Relaxed structures from a DFT study of interstitial O near the interface of monoclinic ZrO2(001) on amorphous SiO2

They can include metastable forms and reference structures, such as a clean host or a free molecule. Learned potentials proposed many of the starting structures, and made any amorphous part.

A periodic cell (O179Si39Zr50, charge -2), relaxed in r2SCAN:
268
Lattice="11.5549 0 0 0.1303 11.6515 0 0 0 26.6745" pbc="T T T"
O 10.645 1.821 0.092
O 0.574 4.098 0.05
O 2.929 8.675 0.108
O 8.042 8.888 0.111
O 3.521 11.385 0.059
O 1.193 6.784 0.175
O 6.244 4.175 0.283
O 2.82 2.267 0.472
O 9.782 5.336 0.531
O 0.627 9.375 0.488
O 7.536 0.231 0.635
Zr 5.757 11.467 0.731
O 5.48 7.02 0.87
Zr 10.116 9.071 0.989
Zr 3.542 6.793 1.053
Zr 0.838 2.228 1.248
Zr 7.859 4.505 1.22
Zr 9.228 0.78 1.403
Zr 4.814 3.188 1.396
Zr 0.176 5.614 1.597
Zr 2.489 10.156 1.577
O 3.667 4.861 1.741
Zr 6.905 8.015 1.702
O 1.262 0.304 1.777
O 8.427 2.699 1.782
O 5.961 9.778 1.911
O 10.778 7.409 2.003
O 5.556 1.427 2.362
O 7.842 6.184 2.449
O 10.239 10.764 2.38
O 0.952 3.79 2.554
O 3.375 8.424 2.609
O 8.734 8.716 2.727
O 10.947 1.735 2.75
O 6.374 4.006 2.812
O 1.8 6.309 2.781
O 3.967 11.033 2.778
O 3.603 2.836 3.245
O 10.462 5.158 3.236
O 8.265 0.574 3.3
O 1.292 9.796 3.26
O 6.039 7.65 3.584
Zr 7.232 2.294 3.731
Zr 2.681 4.613 3.736
Zr 9.618 7.028 3.742
Zr 0.394 11.643 3.688
Zr 4.965 9.425 3.845
Zr 4.059 1.022 4.075
Zr 8.781 10.387 4.109
Zr 10.982 3.372 4.182
Zr 6.394 5.684 4.176
Zr 1.843 7.99 4.167
O 1.995 0.754 4.439
O 4.379 5.431 4.45
O 8.969 3.058 4.507
O 6.777 10.189 4.462
O 11.364 7.592 4.581
O 10.672 10.644 5.021
O 5.939 1.331 5.058
O 1.345 3.664 5.124
O 8.318 5.98 5.104
O 3.722 8.292 5.203
O 11.294 1.487 5.365
O 6.701 3.776 5.387
O 2.124 6.118 5.435
O 9.067 8.46 5.392
O 4.458 10.809 5.391
O 3.641 2.064 5.927
O 1.412 9.049 5.915
O 10.605 4.431 5.973
O 8.423 11.374 5.987
O 6.042 6.401 6.103
Zr 1.642 1.729 6.354
Zr 8.568 4.09 6.384
Zr 3.997 6.404 6.442
Zr 10.976 8.707 6.392
Zr 6.459 10.95 6.477
Zr 5.378 2.751 6.746
Zr 7.741 7.386 6.75
Zr 10.038 0.443 6.756
Zr 0.799 5.118 6.823
O 6.388 8.892 6.753
Zr 3.186 9.729 6.8
O 2.182 11.532 7.089
O 9.066 2.283 7.163
O 4.386 4.542 7.176
O 11.427 6.93 7.278
O 11.041 10.388 7.578
O 6.254 1.098 7.7
O 1.67 3.402 7.751
O 8.655 5.693 7.774
O 4.023 7.996 7.847
O 0.157 1.319 7.994
O 7.083 3.662 8.021
O 4.752 10.602 8.004
O 2.476 5.955 8.081
O 9.396 8.261 8.092
O 7.323 10.348 8.379
O 1.983 9.353 8.519
O 4.291 2.438 8.59
O 9.147 0.237 8.658
O 11.239 4.763 8.661
O 6.736 7.093 8.67
Zr 1.044 11.161 8.944
Zr 7.99 1.887 8.967
Zr 3.356 4.235 9.032
Zr 5.873 8.949 8.967
Zr 10.312 6.599 9.135
Zr 4.752 0.582 9.344
Zr 0.154 2.94 9.415
Zr 7.172 5.254 9.419
Zr 9.081 9.931 9.4
Zr 2.536 7.63 9.482
O 2.714 0.196 9.767
O 5.158 4.977 9.918
O 9.718 2.509 9.963
O 0.537 7.179 9.963
O 11.179 10.224 10.181
O 6.63 0.913 10.3
O 2.018 3.203 10.36
O 9.002 5.405 10.393
O 7.436 9.027 10.396
O 4.426 7.838 10.478
O 0.444 0.997 10.592
O 7.383 3.355 10.591
O 5.244 10.36 10.613
O 2.853 5.642 10.678
O 9.788 7.885 10.886
O 4.326 1.646 11.137
O 2.072 9.022 11.113
O 8.889 11.074 11.189
O 11.337 3.953 11.326
Zr 2.298 1.223 11.587
Zr 9.261 3.715 11.652
Zr 4.759 6.039 11.676
O 6.751 6.293 11.694
Zr 11.635 8.367 11.747
Zr 6.156 2.234 11.83
Zr 10.742 11.648 11.801
Zr 3.819 9.606 11.907
Zr 7.097 10.426 11.89
Zr 1.556 4.669 12.079
O 5.011 3.895 12.549
O 3.041 11.292 12.483
O 1.473 6.993 12.578
Zr 8.459 7.211 12.55
O 11.026 9.976 12.726
O 9.654 1.671 12.885
O 2.536 2.946 12.931
O 7.198 0.716 12.997
O 7.819 9.001 12.986
O 7.654 3.14 13.12
O 9.455 5.068 13.134
O 3.968 7.908 13.101
O 0.606 0.638 13.195
O 5.441 10.596 13.241
O 3.319 5.533 13.327
O 10.585 7.222 13.379
Si 4.008 3.138 13.592
Si 2.705 7.008 13.623
O 4.757 1.627 13.699
Si 8.261 1.754 13.713
O 0.489 4.914 13.726
Si 10.675 5.696 14.022
Si 4.984 0.088 14.331
O 1.509 9.882 14.308
Si 0.722 11.345 14.49
O 8.176 6.897 14.568
O 3.934 3.622 15.097
O 2.235 7.471 15.117
O 10.778 11.063 15.106
O 3.856 11.214 15.155
O 8.176 1.72 15.349
O 6.079 0.275 15.502
O 10.48 5.396 15.622
Si 1.555 8.866 15.584
O 1.386 0.357 15.778
O 8.993 9.154 15.782
Si 8.312 7.674 15.946
O 11.58 8.726 16.08
Si 10.396 9.851 16.117
Si 6.871 1.415 16.303
Si 2.811 11.214 16.356
O 5.978 2.767 16.548
Si 4.588 3.621 16.552
O 6.849 7.841 16.602
O 2.423 9.666 16.715
O 4.764 5.183 16.924
O 9.148 6.916 17.15
Si 10.368 5.862 17.156
O 3.471 2.967 17.52
O 3.301 0.303 17.645
O 0.203 6.559 17.616
O 10.345 10.48 17.598
O 7.222 0.792 17.761
O 4.615 7.771 17.772
Si 6.127 8.384 17.915
O 6.375 9.975 17.96
Si 4.232 6.212 18.057
O 10.144 4.697 18.313
O 2.656 6.066 18.295
Si 3.036 1.704 18.411
O 1.471 1.76 18.786
Si 7.076 11.19 18.772
Si 1.205 6.445 18.865
Si 10.131 10.74 19.159
O 6.67 7.809 19.349
O 5.021 5.746 19.39
O 8.524 10.822 19.436
O 10.78 0.448 19.558
O 3.986 1.753 19.705
O 1.28 7.844 19.655
Si 10.811 4.44 19.796
O 0.639 5.291 19.855
O 5.986 11.509 19.926
Si 0.371 1.513 19.951
O 10.821 9.547 20.025
O 11.143 2.904 20.137
Si 6.186 6.517 20.188
O 7.437 5.534 20.409
O 1.825 10.247 20.495
Si 0.721 9.046 20.55
Si 4.833 0.826 20.712
O 9.849 4.907 21.013
O 1.187 1.016 21.285
O 5.832 1.785 21.533
O 3.694 0.021 21.58
Si 8.377 5.053 21.632
O 5.533 6.893 21.631
Si 2.221 11.347 21.638
O 5.271 4.267 22.074
O 0.591 8.578 22.1
O 7.784 3.622 22.186
Si 6.274 3.044 22.426
Si 5.095 5.756 22.702
O 8.357 6.211 22.785
O 1.769 10.694 23.072
O 3.602 5.886 23.231
Si 0.796 9.417 23.472
O 6.098 2.491 23.941
O 6.079 5.864 23.982
O 10.913 9.9 23.998
Si 7.477 6.638 24.1
O 7.213 8.208 24.331
O 10.239 0.687 24.382
O 1.737 4.718 24.422
O 11.394 2.967 24.468
O 8.403 10.453 24.539
O 3.589 1.417 24.628
O 1.397 8.483 24.641
Si 3.251 5.192 24.669
O 10.803 5.485 24.803
Si 9.926 10.84 24.854
Si 4.852 2.428 24.96
O 4.174 3.888 24.979
Si 0.36 4.36 25.124
Si 11.238 1.583 25.252
O 8.249 6.051 25.4
Si 7.387 9.472 25.363
O 1.176 0.994 25.659
O 3.5 6.213 25.835
Si 9.812 6.241 25.837
O 6.054 10.261 25.772
Si 2.8 1.052 26.01
O 10.249 7.759 26.029
Si 1.429 8.275 26.249
O 5.296 1.83 26.41
O 10.087 10.834 26.462

A periodic cell (O179Si39Zr50, charge -2), relaxed in r2SCAN:
268
Lattice="11.5549 0 0 0.1303 11.6515 0 0 0 26.6745" pbc="T T T"
O 10.645 1.821 0.092
O 0.574 4.098 0.051
O 2.929 8.675 0.108
O 8.042 8.888 0.111
O 3.521 11.385 0.059
O 1.193 6.784 0.175
O 6.244 4.174 0.283
O 2.82 2.267 0.472
O 9.782 5.336 0.531
O 0.627 9.375 0.488
O 7.536 0.231 0.635
Zr 5.758 11.466 0.731
O 5.48 7.02 0.87
Zr 10.116 9.071 0.99
Zr 3.542 6.793 1.054
Zr 0.838 2.228 1.248
Zr 7.859 4.504 1.22
Zr 9.228 0.78 1.404
Zr 4.814 3.187 1.397
Zr 0.176 5.614 1.597
Zr 2.49 10.156 1.577
O 3.667 4.861 1.741
Zr 6.905 8.015 1.702
O 1.262 0.303 1.777
O 8.427 2.699 1.782
O 5.961 9.778 1.911
O 10.778 7.409 2.003
O 5.557 1.427 2.362
O 7.842 6.184 2.45
O 10.239 10.764 2.38
O 0.952 3.79 2.554
O 3.376 8.424 2.609
O 8.734 8.716 2.727
O 10.947 1.735 2.75
O 6.375 4.006 2.812
O 1.8 6.309 2.781
O 3.967 11.033 2.778
O 3.603 2.836 3.245
O 10.462 5.158 3.236
O 8.265 0.574 3.3
O 1.292 9.796 3.26
O 6.039 7.65 3.584
Zr 7.232 2.294 3.732
Zr 2.681 4.612 3.737
Zr 9.618 7.028 3.742
Zr 0.395 11.643 3.688
Zr 4.965 9.425 3.845
Zr 4.06 1.022 4.075
Zr 8.781 10.387 4.11
Zr 10.982 3.372 4.182
Zr 6.394 5.684 4.177
Zr 1.844 7.99 4.167
O 1.995 0.753 4.439
O 8.969 3.057 4.507
O 4.379 5.431 4.45
O 6.777 10.189 4.463
O 11.364 7.592 4.581
O 10.672 10.644 5.021
O 5.939 1.331 5.058
O 1.345 3.664 5.125
O 8.318 5.98 5.104
O 3.722 8.292 5.203
O 11.294 1.487 5.365
O 6.701 3.775 5.387
O 2.124 6.118 5.435
O 9.067 8.46 5.392
O 4.458 10.808 5.392
O 3.641 2.064 5.927
O 1.412 9.049 5.915
O 10.605 4.431 5.974
O 8.423 11.374 5.987
O 6.042 6.401 6.103
Zr 1.642 1.729 6.354
Zr 8.568 4.09 6.384
Zr 3.997 6.404 6.442
Zr 10.976 8.707 6.392
Zr 6.459 10.95 6.477
Zr 5.378 2.751 6.746
Zr 7.741 7.386 6.75
Zr 10.039 0.442 6.756
Zr 0.799 5.118 6.823
O 6.388 8.892 6.753
Zr 3.186 9.728 6.8
O 2.182 11.532 7.09
O 9.066 2.283 7.163
O 4.387 4.541 7.176
O 11.427 6.929 7.278
O 11.042 10.388 7.578
O 6.254 1.098 7.7
O 1.67 3.402 7.751
O 8.655 5.693 7.774
O 4.023 7.996 7.847
O 0.158 1.319 7.994
O 7.083 3.662 8.021
O 4.752 10.602 8.005
O 2.476 5.954 8.081
O 9.396 8.261 8.092
O 7.323 10.347 8.379
O 1.983 9.353 8.519
O 4.291 2.438 8.59
O 9.147 0.237 8.658
O 11.239 4.762 8.661
O 6.736 7.093 8.67
Zr 1.044 11.161 8.944
Zr 7.99 1.887 8.967
Zr 3.356 4.235 9.032
Zr 5.873 8.948 8.967
Zr 10.312 6.599 9.135
Zr 4.752 0.582 9.344
Zr 0.154 2.939 9.416
Zr 7.173 5.254 9.42
Zr 9.081 9.931 9.4
Zr 2.536 7.63 9.482
O 2.715 0.195 9.767
O 5.158 4.976 9.918
O 9.718 2.508 9.963
O 0.537 7.179 9.963
O 11.179 10.224 10.181
O 6.63 0.912 10.3
O 2.019 3.203 10.361
O 9.002 5.404 10.394
O 7.436 9.027 10.396
O 4.426 7.837 10.478
O 0.445 0.997 10.592
O 7.383 3.355 10.591
O 5.244 10.359 10.613
O 2.853 5.641 10.678
O 9.788 7.885 10.886
O 4.326 1.646 11.137
O 2.072 9.022 11.113
O 8.889 11.074 11.189
O 11.337 3.952 11.326
Zr 2.298 1.223 11.587
Zr 9.261 3.715 11.653
Zr 4.759 6.039 11.676
O 6.752 6.292 11.693
Zr 11.635 8.367 11.747
Zr 6.156 2.234 11.83
Zr 10.742 11.648 11.801
Zr 3.819 9.606 11.907
Zr 7.097 10.426 11.89
Zr 1.556 4.669 12.079
O 5.011 3.894 12.549
O 3.041 11.291 12.483
O 1.472 6.993 12.578
Zr 8.459 7.211 12.55
O 11.026 9.976 12.726
O 9.655 1.671 12.885
O 2.537 2.945 12.931
O 7.198 0.716 12.997
O 7.819 9 12.986
O 7.654 3.14 13.12
O 9.455 5.068 13.134
O 3.967 7.907 13.101
O 0.606 0.638 13.195
O 5.441 10.595 13.241
O 3.319 5.532 13.327
O 10.585 7.222 13.379
Si 4.008 3.137 13.592
Si 2.705 7.008 13.622
O 4.757 1.627 13.699
Si 8.261 1.754 13.713
O 0.489 4.913 13.726
Si 10.675 5.696 14.022
Si 4.984 0.087 14.331
O 1.509 9.882 14.309
Si 0.722 11.345 14.49
O 8.175 6.897 14.568
O 3.934 3.622 15.097
O 2.234 7.47 15.117
O 10.777 11.062 15.106
O 3.855 11.213 15.155
O 8.176 1.72 15.349
O 6.079 0.274 15.502
O 10.481 5.396 15.622
Si 1.555 8.865 15.584
O 1.386 0.357 15.779
O 8.993 9.154 15.781
Si 8.312 7.674 15.945
O 11.58 8.726 16.08
Si 10.396 9.851 16.117
Si 6.871 1.414 16.303
Si 2.81 11.213 16.356
O 5.978 2.766 16.549
Si 4.588 3.62 16.553
O 6.849 7.841 16.602
O 2.423 9.665 16.715
O 4.764 5.182 16.925
O 9.148 6.917 17.149
Si 10.368 5.863 17.155
O 3.47 2.965 17.519
O 3.301 0.301 17.646
O 0.203 6.559 17.616
O 10.345 10.479 17.598
O 7.222 0.791 17.761
O 4.614 7.771 17.772
Si 6.127 8.383 17.915
O 6.374 9.975 17.96
Si 4.232 6.211 18.057
O 10.144 4.697 18.313
O 2.656 6.066 18.295
Si 3.036 1.703 18.41
O 1.47 1.76 18.786
Si 7.076 11.189 18.772
Si 1.204 6.445 18.866
Si 10.131 10.739 19.159
O 6.67 7.809 19.349
O 5.02 5.745 19.39
O 8.524 10.821 19.436
O 10.779 0.448 19.558
O 3.986 1.752 19.704
O 1.28 7.843 19.655
Si 10.811 4.44 19.796
O 0.638 5.291 19.854
O 5.986 11.509 19.926
Si 0.37 1.513 19.951
O 10.821 9.547 20.025
O 11.143 2.903 20.136
Si 6.186 6.517 20.188
O 7.437 5.534 20.409
O 1.824 10.247 20.495
Si 0.721 9.045 20.551
Si 4.833 0.826 20.712
O 9.848 4.907 21.013
O 1.186 1.016 21.285
O 5.832 1.786 21.532
O 3.693 0.021 21.58
Si 8.377 5.053 21.632
O 5.533 6.893 21.631
Si 2.221 11.347 21.638
O 5.271 4.267 22.074
O 0.591 8.578 22.1
O 7.784 3.621 22.186
Si 6.274 3.043 22.426
Si 5.095 5.756 22.702
O 8.357 6.21 22.785
O 1.769 10.694 23.072
O 3.602 5.886 23.231
Si 0.796 9.417 23.472
O 6.098 2.49 23.941
O 6.079 5.863 23.982
O 10.913 9.9 23.999
Si 7.477 6.638 24.1
O 7.213 8.208 24.331
O 10.239 0.687 24.383
O 1.737 4.717 24.422
O 11.394 2.967 24.468
O 8.402 10.453 24.539
O 3.589 1.417 24.628
O 1.397 8.482 24.641
Si 3.251 5.191 24.67
O 10.804 5.485 24.803
Si 9.926 10.84 24.854
Si 4.852 2.427 24.961
O 4.175 3.888 24.979
Si 0.36 4.36 25.124
Si 11.238 1.583 25.252
O 8.249 6.051 25.4
Si 7.387 9.472 25.363
O 1.176 0.994 25.66
O 3.5 6.213 25.835
Si 9.812 6.241 25.837
O 6.054 10.261 25.773
Si 2.8 1.052 26.01
O 10.249 7.759 26.029
Si 1.429 8.275 26.249
O 5.296 1.83 26.41
O 10.087 10.834 26.462

A periodic cell (O179Si39Zr50, charge -2), relaxed in r2SCAN:
268
Lattice="11.5549 0 0 0.1303 11.6515 0 0 0 26.6745" pbc="T T T"
O 10.677 1.824 0.086
O 0.589 4.105 0.054
O 2.95 8.676 0.126
O 8.057 8.893 0.096
O 3.541 11.383 0.074
O 1.206 6.793 0.185
O 6.24 4.177 0.285
O 2.841 2.269 0.472
O 9.796 5.342 0.529
O 0.644 9.383 0.495
O 7.546 0.194 0.695
Zr 5.757 11.441 0.767
O 5.5 6.983 0.857
Zr 10.133 9.074 0.982
Zr 3.562 6.795 1.069
Zr 7.863 4.518 1.21
Zr 0.863 2.238 1.253
Zr 9.248 0.802 1.389
Zr 4.827 3.186 1.405
Zr 0.184 5.626 1.602
Zr 2.53 10.154 1.607
Zr 6.913 8.007 1.67
O 1.289 0.313 1.787
O 8.442 2.718 1.754
O 3.677 4.862 1.761
O 5.908 9.714 1.876
O 10.786 7.421 2.01
O 5.576 1.433 2.375
O 7.87 6.186 2.444
O 10.256 10.771 2.37
O 0.963 3.803 2.559
O 3.39 8.414 2.637
O 10.969 1.751 2.746
O 8.733 8.728 2.714
O 6.393 4.014 2.817
O 1.804 6.313 2.795
O 3.997 11.026 2.792
O 10.473 5.176 3.243
O 8.371 0.654 3.304
O 3.606 2.83 3.255
O 1.296 9.801 3.267
O 6.066 7.617 3.563
Zr 0.272 0.004 3.681
Zr 7.25 2.304 3.734
Zr 2.694 4.613 3.743
Zr 9.596 7.036 3.747
Zr 5.037 9.359 3.933
Zr 4.072 1.003 4.069
Zr 8.805 10.423 4.054
Zr 10.975 3.387 4.178
Zr 6.426 5.679 4.2
Zr 1.829 7.995 4.163
O 6.774 10.436 4.246
O 1.994 0.755 4.45
O 8.967 3.107 4.511
O 4.395 5.437 4.469
O 11.342 7.6 4.602
O 10.68 10.672 5.023
O 5.939 1.353 5.07
O 1.343 3.652 5.131
O 8.323 6.015 5.103
O 3.653 8.274 5.213
O 11.283 1.499 5.367
O 6.704 3.781 5.399
O 2.125 6.096 5.439
O 9.043 8.534 5.398
O 4.412 10.85 5.405
O 3.636 2.058 5.939
O 1.396 9.068 5.935
O 8.404 11.424 5.914
O 10.603 4.447 5.978
O 6.093 8.897 6.014
O 6.058 6.385 6.152
Zr 1.639 1.721 6.343
Zr 6.448 10.919 6.342
Zr 8.558 4.168 6.394
Zr 4.012 6.393 6.436
Zr 10.965 8.686 6.402
Zr 10.001 0.451 6.716
Zr 5.38 2.733 6.737
Zr 0.806 5.1 6.808
Zr 7.582 7.684 6.769
Zr 3.185 9.715 6.787
O 2.196 11.529 7.12
O 9.06 2.311 7.184
O 4.361 4.519 7.17
O 11.468 6.904 7.28
O 10.975 10.405 7.591
O 6.239 1.04 7.709
O 1.661 3.375 7.761
O 8.599 5.749 7.793
O 7.41 9.668 7.846
O 4.019 7.999 7.861
O 0.114 1.29 7.999
O 7.054 3.668 8.018
O 4.849 10.54 8.026
O 2.474 5.945 8.096
O 9.51 8.222 8.109
O 1.973 9.341 8.528
O 8.9 0.134 8.565
O 4.292 2.431 8.595
O 11.209 4.721 8.648
O 6.647 7.152 8.661
Zr 7.947 1.902 8.939
Zr 1.029 11.148 8.931
Zr 3.339 4.225 9.025
Zr 10.296 6.556 9.111
Zr 5.731 8.934 9.09
Zr 4.714 0.59 9.335
Zr 9.134 9.906 9.328
Zr 0.133 2.913 9.404
Zr 7.154 5.287 9.382
Zr 2.49 7.612 9.485
O 2.703 0.174 9.772
O 5.139 4.98 9.905
O 9.694 2.425 9.972
O 0.518 7.151 9.981
O 11.151 10.196 10.162
O 6.601 0.855 10.303
O 7.409 9.235 10.26
O 1.996 3.184 10.363
O 8.973 5.37 10.386
O 4.398 7.83 10.492
O 0.436 0.963 10.589
O 7.348 3.334 10.566
O 2.841 5.622 10.69
O 5.185 10.343 10.651
O 9.741 7.849 10.896
O 4.309 1.642 11.134
O 2.044 9.003 11.14
O 8.906 11.084 11.169
O 11.31 3.932 11.311
Zr 2.28 1.211 11.589
Zr 9.24 3.687 11.627
Zr 4.742 5.998 11.68
O 6.735 6.299 11.655
Zr 6.144 2.218 11.818
Zr 11.6 8.328 11.757
Zr 10.729 11.632 11.805
Zr 7.097 10.473 11.875
Zr 3.776 9.591 11.959
Zr 1.534 4.643 12.073
O 5.003 3.886 12.544
O 3.037 11.296 12.509
O 1.451 6.96 12.59
Zr 8.455 7.153 12.559
O 11.018 9.95 12.721
O 9.653 1.665 12.895
O 2.528 2.929 12.931
O 7.772 8.954 12.873
O 7.2 0.714 12.998
O 7.639 3.131 13.101
O 9.44 5.032 13.132
O 3.95 7.872 13.115
O 0.603 0.625 13.197
O 5.447 10.597 13.25
O 3.297 5.498 13.333
O 10.57 7.183 13.389
Si 3.998 3.13 13.593
Si 2.685 6.974 13.633
O 4.752 1.622 13.697
Si 8.258 1.759 13.714
O 0.472 4.868 13.726
Si 10.661 5.653 14.025
Si 4.983 0.085 14.339
O 1.511 9.868 14.31
Si 0.728 11.335 14.493
O 8.155 6.893 14.572
O 3.932 3.611 15.098
O 2.22 7.45 15.125
O 10.783 11.053 15.108
O 3.865 11.192 15.168
O 8.171 1.734 15.348
O 6.078 0.287 15.507
O 10.462 5.365 15.625
Si 1.553 8.852 15.589
O 1.394 0.347 15.777
O 8.994 9.147 15.756
Si 8.312 7.671 15.949
O 11.577 8.717 16.083
Si 10.394 9.841 16.116
Si 6.872 1.425 16.309
Si 2.814 11.203 16.364
O 5.981 2.777 16.555
Si 4.586 3.624 16.555
O 6.856 7.844 16.615
O 2.42 9.655 16.719
O 4.756 5.188 16.918
O 9.161 6.918 17.145
Si 10.368 5.849 17.156
O 3.472 2.966 17.522
O 0.213 6.536 17.602
O 10.328 10.459 17.6
O 3.3 0.299 17.65
O 7.227 0.798 17.764
O 4.619 7.777 17.776
Si 6.131 8.39 17.925
O 6.379 9.982 17.963
Si 4.238 6.216 18.059
O 10.139 4.694 18.32
O 2.663 6.072 18.302
Si 3.037 1.704 18.414
O 1.472 1.765 18.784
Si 7.079 11.197 18.778
Si 1.205 6.439 18.862
Si 10.131 10.736 19.162
O 5.036 5.746 19.384
O 6.672 7.818 19.358
O 8.525 10.829 19.443
O 10.785 0.446 19.539
O 1.263 7.841 19.646
O 3.987 1.755 19.706
Si 10.812 4.436 19.801
Si 0.372 1.51 19.948
O 0.642 5.284 19.85
O 5.989 11.518 19.929
O 10.82 9.551 20.037
O 11.141 2.898 20.138
Si 6.193 6.52 20.194
O 7.446 5.541 20.411
O 1.829 10.24 20.493
Si 0.722 9.042 20.556
Si 4.835 0.832 20.719
O 9.855 4.909 21.018
O 1.186 1.009 21.279
O 5.829 1.792 21.542
O 3.694 0.021 21.578
Si 8.384 5.057 21.637
O 5.534 6.894 21.632
Si 2.223 11.342 21.636
O 5.282 4.273 22.085
O 0.606 8.569 22.104
O 7.791 3.624 22.187
Si 6.282 3.047 22.436
Si 5.104 5.762 22.713
O 8.366 6.217 22.787
O 1.775 10.691 23.069
O 3.613 5.893 23.244
Si 0.809 9.412 23.477
O 6.119 2.493 23.951
O 6.091 5.876 23.987
O 10.921 9.891 23.993
Si 7.489 6.653 24.102
O 7.225 8.223 24.323
O 10.271 0.686 24.374
O 1.751 4.718 24.424
O 11.419 2.966 24.467
O 8.416 10.47 24.531
O 3.617 1.41 24.636
Si 3.264 5.189 24.681
O 1.418 8.491 24.652
O 10.815 5.482 24.801
Si 9.944 10.844 24.847
Si 4.874 2.425 24.975
O 4.19 3.884 24.977
Si 0.375 4.361 25.127
Si 11.269 1.579 25.248
O 8.262 6.064 25.401
Si 7.399 9.491 25.357
O 1.204 0.987 25.654
Si 9.829 6.245 25.836
O 6.071 10.281 25.771
O 3.506 6.205 25.851
Si 2.825 1.048 26.017
O 10.268 7.762 26.024
Si 1.45 8.285 26.263
O 5.317 1.827 26.424
O 10.101 10.84 26.454
